First-principles data

We ran GGA-PBE on ordered Ta₀.₅Nb₀.₅N (space group P6̄m2) and found that its density of states within about 0.4 eV of the Fermi level is 0.190 states/eV per atom.
When Cd3HgTe4 (space group Pm-3m) is calculated with DFT-LDA (remark: doubtful), the density of states within about 0.4 eV of the Fermi level is 0.401 states/eV per atom.
When the Si_Ir (q = 0) defect (site 2 of 2) in ZrTaIr₂Si₂ (space group Pmn2₁) (24-site supercell) is calculated with r2SCAN+SOC, the density of states within about 0.4 eV of the Fermi level is 0.389 states/eV per atom.
We ran GGA-PBE on the Ru_Ir (q = 0) defect (site 1 of 2) in TiRuIr₂O₈ (space group Pmmm) (24-site supercell) and found that its density of states within about 0.4 eV of the Fermi level is 0.523 states/eV per atom.
When SrCuP (space group P6₃/mmc) is calculated with r²SCAN, the density of states within about 0.4 eV of the Fermi level is 0.097 states/eV per atom.
We ran PBE+D3(BJ) on ordered W₀.₂₅Mo₀.₇₅S₀.₂₅Te₁.₇₅ (space group Pm) and found that its density of states within about 0.4 eV of the Fermi level is 0.340 states/eV per atom.
We ran vdW-DF-C09 on As substituting for S (next to 3 W) in WVS2Se2 (space group P3m1) (12.5% As) and found that its density of states within about 0.4 eV of the Fermi level is 0.442 states/eV per atom, its spin polarisation near the Fermi level is -14.55 %, its net spin moment of the cell is 2.556 μB and its largest spin moment on one atom is 0.681 μB.
We ran rSCAN on YInAsBr₃ (space group Pmmm) and found that its density of states within about 0.4 eV of the Fermi level is 0.366 states/eV per atom.
When the V_Pt (q = 0) defect in RhPt (space group R3̄m) (32-site supercell) is calculated with WC, the density of states within about 0.4 eV of the Fermi level is 1.519 states/eV per atom.
We ran GGA-PBEsol on the Sn_In defect in LuPdIn (space group P6̄2m) (with 16.7% tin) and found that its density of states within about 0.4 eV of the Fermi level is 0.513 states/eV per atom.
We ran GGA-PBEsol on the Mo_Ta defect (site 2 of 2) in Ta₄VC₅ (space group R3̄m) (substituted fraction x = 1/16) (remark: doubtful: the cells may differ in a second way, such as a distortion that only some of them made, so their differences needn't come from the stated change) and found that its density of states within about 0.4 eV of the Fermi level is 0.349 states/eV per atom.
When a two-dimensional structure of NbSe₂ is calculated with GGA-PBEsol (remark: doubtful), the density of states within about 0.4 eV of the Fermi level is 0.708 states/eV per atom.
We ran GGA-PBE on the Au_Pd defect in delta-Pd₂Al₃ (space group P3̄m1) (substituted fraction x = 1/12) and found that its density of states within about 0.4 eV of the Fermi level is 0.236 states/eV per atom.
We ran PBE+D3(BJ) on NbWS₂Se₂ (space group P6̄m2) and found that its density of states within about 0.4 eV of the Fermi level is 0.396 states/eV per atom.
When the P_C defect (site 4 of 4) in ordered Si₃.₅Ge₁.₅C₂ (space group R3m) (with 25% phosphorus) is calculated with DFT-LDA, the density of states within about 0.4 eV of the Fermi level is 0.241 states/eV per atom.
When TiTaCN (space group R3m) is calculated with GGA-PBE, the density of states within about 0.4 eV of the Fermi level is 0.329 states/eV per atom.
When the V_Si (q = 0) defect in A15 Mo₃Si (space group Pm3̄n) (32-site supercell) is calculated with DFT-LDA, the density of states within about 0.4 eV of the Fermi level is 0.492 states/eV per atom.
We ran GGA-PBE on HfZr7N8 (space group C2/m) and found that its density of states within about 0.4 eV of the Fermi level is 0.318 states/eV per atom.
We ran optB88-vdW on the N_C defect (site 1 of 6) in NbSiC₂ (space group P3m1) (with 16.7% nitrogen) and found that its density of states within about 0.4 eV of the Fermi level is 0.404 states/eV per atom.
We ran GGA-PBE on ZnPb (space group Pm3̄m) (remark: doubtful) and found that its density of states within about 0.4 eV of the Fermi level is 0.467 states/eV per atom.
When HfTa3Se5O3 (space group Pmm2) is calculated with GGA-PBEsol, the density of states within about 0.4 eV of the Fermi level is 0.291 states/eV per atom.
When the v_O (q = 0) defect (site 4 of 4) in VNb₂TaO₈ (space group Cmm2) (24-site supercell) is calculated with r²SCAN, the density of states within about 0.4 eV of the Fermi level is 0.342 states/eV per atom, the spin polarisation near the Fermi level is 30.24 %, the net spin moment of the cell is 6.056 μB and the largest spin moment on one atom is 2.463 μB.
We ran r2SCAN+D3(BJ) on the Irᵢ (q = 0) defect in RuIrBr₆ (space group P3̄1m) (24-site supercell) (remark: doubtful) and found that its density of states within about 0.4 eV of the Fermi level is 0.389 states/eV per atom.
We ran r²SCAN on Hf4Zr2C5N (space group Cm) and found that its density of states within about 0.4 eV of the Fermi level is 0.140 states/eV per atom and its energy of mixing from Hf2ZrN3 and Hf2ZrC3 in the C2/m structure is -41.74 meV/atom.
We ran GGA-PBEsol on the V_Ti (q = 0) defect (site 2 of 3) in ZrTi₅N₆ (space group C2/m) (36-site supercell) and found that its density of states within about 0.4 eV of the Fermi level is 0.354 states/eV per atom.
When the Nb_Mo defect in WMo₂C₃ (space group P6̄m2) (substituted fraction x = 1/8) is calculated with r²SCAN, the density of states within about 0.4 eV of the Fermi level is 0.235 states/eV per atom.
We ran GGA-PBE on the As_P defect in InP₃ (space group R3̄m) (with 4.17% arsenic) (remark: doubtful) and found that its density of states within about 0.4 eV of the Fermi level is 0.144 states/eV per atom.
We ran SCAN on the V_Ir (q = 0) defect in A15 Nb₃Ir (32-site supercell) and found that its density of states within about 0.4 eV of the Fermi level is 0.748 states/eV per atom.
We ran GGA-PBEsol on the Pb_Ga defect (next to 3 P and 1 Sb) in ordered GaP₀.₅Sb₀.₅ (space group P3m1) (substituted fraction x = 1/18) and found that its density of states within about 0.4 eV of the Fermi level is 0.139 states/eV per atom.
We ran DFT-LDA on FePtPdNi (space group Pmmm) and found that its density of states within about 0.4 eV of the Fermi level is 1.074 states/eV per atom, its spin polarisation near the Fermi level is -49.35 % and its largest spin moment on one atom is 3.033 μB.
We ran vdW-DF on Ti2HfCN2 (space group P-3m1) and found that its density of states within about 0.4 eV of the Fermi level is 0.326 states/eV per atom.
We ran GGA-PBE on the Sb_Nb defect (site 4 of 5) in Zr₂TaNb₅N₅ (space group Pmm2) (substituted fraction x = 1/10) and found that its density of states within about 0.4 eV of the Fermi level is 0.506 states/eV per atom.